Simulation summary

barium lanthanum titanium oxide (BaLa4Ti4O15) in P3c1 by a calculation of effective masses (r2SCAN on HSE06's structure, without spin-orbit coupling) => smallest principal effective mass of holes 5.28 m0, m_h* along the heaviest direction 7.61 m0, valence-band DOS effective mass 12.44 m0, vertical energy spacing from the valence band edge to the next band below 0.04 eV, smallest separation ΔE_min to the next band for near-edge hole states 0.00 eV, abs(E_v↑ − E_v↓) 0.00 eV